First-principles data

r2SCAN+rVV10 gives C10H8ClCuN2S (P-1) a conduction-band density-of-states effective mass of 7.8 mₑ, an effective density of states at the conduction band edge at 300 K of 5.5e+20 per cm³, an energy separation between the two lowest conduction bands of 0.06 eV, a hole effective mass m_h* of 13 mₑ, a hole density-of-states effective mass of 10 mₑ and a hole effective density of states (Nv) at 300 K of 8.4e+20 per cm³.
r²SCAN predicts that L12 Mg3In (Pm-3m) has a compression modulus of 45 GPa.
r²SCAN predicts that AlMg2Si2 (P-1) has an ε″ (interband, 3 eV) of 28 and an ε″ (interband, 5 eV) of 5.7.
r2SCAN+rVV10 predicts that TaC2H6SeCl5 (Cmc21) has a C–H nearest-neighbor distance of 1.09 Å, a C–Se nearest-neighbor distance of 1.95 Å and a Ta–Cl nearest-neighbor distance of 2.30 Å.
r²SCAN predicts that CsNi2S3 (P-3m1) has a shear modulus G of 18.3 GPa, an E-modulus of 46.8 GPa, a Poisson coefficient of 0.28, a mass density of 4.17 g/cm^3, a bulk modulus (K) of 31.1 GPa and a universal elastic anisotropy index of 2.3.
HSE06 gives Ga2LiCsH8 (R-3) a calculated E_g^dir of 6.31 eV and a bandgap calculated with spin–orbit coupling (SOC) of 6.14 eV.
r2SCAN+rVV10 predicts that AgBCl4 (P-42c) has an energy above the convex hull of 57 meV atom⁻¹, a cohesive energy E_c of 3.40 eV per atom and a mass density of 2.81 g/cm^3.
r²SCAN gives ScB4 (P4/mbm) a Fermi-level DOS projected onto Sc 3d orbitals (per eV per Sc atom) of 0.32 and a Fermi-level DOS projected onto B 2p orbitals (per eV per B atom) of 0.051.
r²SCAN predicts that Zn5PdMg6 (P2/m) has a volume-normalised absorption cross-section of a small spherical particle in water over 400–700 nm of 8.4 μm²/μm³ and a volume-normalised absorption cross-section of a small spherical particle in water over 700–1350 nm of 1.6 μm²/μm³.
r²SCAN predicts that Ni7Sc4Ge6 (Im-3m) has a Ni–Ge nearest-neighbor distance of 2.43 Å and a Sc–Ni nearest-neighbor distance of 2.78 Å.
r2SCAN+rVV10 gives SnTe2 (I-42d) a conduction-band effective mass of 0.41 mₑ.
r²SCAN predicts that SnZnAc2O6 (P2_1/c) has an electric field gradient V_zz at Sn of 0.91 ×10²¹ V/m² and an EFG asymmetry (Sn) of 0.82.
r²SCAN gives Zn3TeO6 (R3) a r²SCAN energy gap without spin-orbit interaction of 2.00 eV.
r2SCAN+U gives CaCrTiP3O12 (R3c) a rate of change of the band gap with pressure of -1.8 meV/GPa, a calculated change in band gap per unit volumetric strain of 0.25 eV, a calculated derivative of the smallest direct gap with respect to ln V of 0.00 eV, a volume dependence of the magnetic moment, ∂ln m/∂ln V of 0.08 and a bulk modulus (K) of 140 GPa.
r²SCAN predicts that Sr2RhZn3Ga4 (P-4m2) has a spectral width of the hyperbolic regime of 0.00 eV and an average interband contribution to Im(ε) in the 800–2500 nm range of 40.
r²SCAN predicts that Fe2AgSr2N3 (C2/c) has a mean Bader atomic volume of silver of 22.2 Å^3, a mean Bader atomic volume of strontium of 17.8 Å^3, a mean Bader atomic volume of iron of 13.0 Å^3 and a mean Bader atomic volume of nitrogen of 14.9 Å^3.